Within r2SCAN+SOC, the (101) facet of Ga3Nb5 (I4/mcm) (film 9.0 angstroms in thickness) is found to have a work function of 4.06 eV.